formula & space group & system & functional & mean atomic volume [A^3/atom] \\
\hline
TiHfCN & P4/mmm & +1% biaxial strain parallel to (001) & GGA-PBEsol & 10.9 \\
In$_{3}$AlGa$_{2}$P$_{3}$As$_{3}$ & P31m & -1% biaxial strain parallel to (0001) & GGA-PBE & 24.6 \\